DFT results

Compound  Symmetry  System  Theory  Result
In2GaPAs2  Imm2  +1.5% biaxial strain in the (100) plane  PBE  longest As–neighbour distance in the first coordination sphere 2.672 Å; relative change in the (100) interplanar spacing -0.854 %
Ba₃B₂As₄  No. 19  -2% biaxial strain parallel to (010)  PBEsol  longest As–neighbour distance in the first coordination sphere 1.876 Å; relative change in the (010) interplanar spacing 1.495 %
LuSbAs  No. 5  [010] axis strained uniaxially by -3%  PBEsol  longest As–neighbour distance in the first coordination sphere 3.187 Å; average transverse strain 0.785 %
LiFe₂ZnAs₂  No. 51  -1% biaxial strain parallel to (001)  PBEsol  longest As–neighbour distance in the first coordination sphere 2.749 Å; relative change in the (001) interplanar spacing 0.774 %